Simulation summary

With r²SCAN, we obtain for C2KLaO6 (space group I-42d) a magnetization M of 0.00 μ_B/atom.
Calculations on TiCrMn (space group P4122) with PBE yield a magnetization M of 0.00 μ_B/atom.
Calculations on Pb(SCN)2 (lead thiocyanate) (space group C2/c) with r2SCAN+rVV10 yield a magnetization M of 0.00 μ_B/atom.
Calculations on ErLiO2 (space group I41/amd) with PBE (remark: 4f moments left out) yield a magnetization M of 0.00 μ_B/atom.
Calculations on PBr2Cl11 (space group C2) with r2SCAN+D4 yield a magnetization M of 0.00 μ_B/atom.
Calculations on Fe3Li5N4 (space group I-42m) with r²SCAN yield a magnetization M of 0.25 μ_B/atom.
Calculations on CoF4Ni (space group P21/c) with r²SCAN yield a magnetization M of 0.00 μ_B/atom.
With r²SCAN, we obtain for Au3In3Sr (space group Pmmn) a magnetization M of 0.00 μ_B/atom.